Calculated properties

CN on Ir(211) by rev-vdW-DF2 -> shortest bond from adsorbate C to surface Ir 2.06 Å, shortest bond from adsorbate N to surface Ir 2.07 Å, C-N bond length within the adsorbate 1.34 Å